Computed values

InIrCa$_2$O$_6$ [C2/m] was studied in vdW-DF-C09, where its calculated energy band gap equals 0.00 eV.

Within LDA, ordered TaW$_{0.5}$Mo$_{0.5}$N$_2$ [P3m1] (under 2 GPa pressure) is found to have a calculated energy band gap of 0.00 eV.

Within HSE06, LiCu$_3$ [Pm$\bar{3}$m] is found to have a calculated energy band gap of 0.00 eV.

AgNCO [P2$_1$/m] (under 1.5 GPa pressure) was studied in r²SCAN+D3(BJ), where its calculated energy band gap equals 3.39 eV.

Within PBEsol, BeCdPb$_2$Se$_4$ [P3m1] is found to have a calculated energy band gap of 0.56 eV.

Within HSE06, HgCo$_2$RhSc$_4$ [R$\bar{3}$m] (-2.4% equibiaxial strain in (0001)) is found to have a calculated energy band gap of 0.00 eV.

C16H4Cl4N4 [P-1] (at 1 GPa) was studied in DD-PBE0, where its calculated energy band gap equals 2.83 eV.

ordered Hf$_{0.5}$Zr$_{0.5}$O$_2$ [I4$_1$/a] was studied in PBE0@PBE, where its calculated energy band gap equals 7.01 eV.

Cr$_5$V$_3$ [Im$\bar{3}$m] was studied in HSE06, where its calculated energy band gap equals 0.00 eV.

Al$_8$AsPS$_4$ [Amm2] was studied in r2SCAN, where its calculated energy band gap equals 0.00 eV.

Nb2CoCu [I4/mmm] (-3% uniaxial strain along [110]) was studied in HSE06, where its calculated energy band gap equals 0.00 eV.

Within DD-RSH-CAM, Ta$_2$O$_5$ [C2/m] (-2.25% equibiaxial strain in (010)) is found to have a calculated energy band gap of 6.19 eV. When unstrained Ta2O5 (phase not stated) is measured, the band gap is 3.9 eV.

CrRbSe$_2$ [R$\bar{3}$m] (parallel spins) was studied in HSE06, where its calculated energy band gap equals 1.75 eV.

Within HSE06, Zn$_4$Mg$_2$Se$_5$Te [Cm] is found to have a calculated energy band gap of 2.05 eV.

Within HSE06, Al$_4$Pd$_3$AgBa$_2$ [P$\bar{4}$m2] is found to have a calculated energy band gap of 0.00 eV.

Within HSE06, PtW$_3$ [Pm$\bar{3}$n] is found to have a calculated energy band gap of 0.00 eV.

Mg2AgGaTe3Se [Cm] was studied in GW (G0W0 from HSE06), where its calculated energy band gap equals 2.68 eV.

MoV$_2$O$_8$ [C2/m] was studied in r²SCAN+SOC (remark: doubtful: the gap is so narrow that the bands may be crossed or inverted), where its calculated energy band gap equals 0.11 eV.

Si$_2$SO$_3$ [Cc] (P1-ordered, unlike-pair fraction 54%) was studied in HSE06, where its calculated energy band gap equals 6.06 eV.

Within HSE03, L10 CoPt [P4/mmm] (-2.25% biaxial strain in the (001) plane, other dimensions held) is found to have a calculated energy band gap of 0.00 eV. Measurements on unstrained CoPt (phase not stated) find a band gap of 0 eV (metallic, no gap).

1T-NbTe$_2$ [P$\bar{3}$m1] (-2.4% uniaxial deformation along [11$\bar{2}$0], cell otherwise fixed) was studied in HISS, where its calculated energy band gap equals 0.00 eV. Experimentally, unstrained NbTe2 (C2/m) has a band gap of 0 eV (a metal, no gap).

Within r2SCAN, NiPtHf$_2$Si$_4$ [Pm] (+1.5% equibiaxial strain in (001), other strain components zero) is found to have a calculated energy band gap of 0.00 eV.

VPb$_2$O$_4$ [I4/mmm] was studied in HSE06, where its calculated energy band gap equals 0.00 eV.

Within r²SCANh, Zn$_4$CdMgSe$_6$ [P3m1] (uniaxial strain ∥ [1$\bar{1}$00]: -0.75%) is found to have a calculated energy band gap of 2.03 eV.